crystal  space group  functional  ΔE<sub>f</sub> [eV/atom]
orthorhombic Au<sub>8</sub>Ga  Immm  r2SCAN  -0.02